Calculated properties

At the r²SCAN level, cubic AgPd₂Te (Fm3̄m) shows a DOS at the Fermi level (SOC included) of 0.40 per eV per atom.